Computed values

a-InGaZnO4 at a low density of 5.24 g/cm³, O atom (bonded to 2 In, 1 Ga and 1 Zn at 1.89 to 2.50 Å), melt-quench model no. 8, without defects; HSE06 on r2SCAN geometries (remark: such values missed their lab check; a learned potential made the glass); quadrupole coupling C_Q of ¹⁷O 2.77 MHz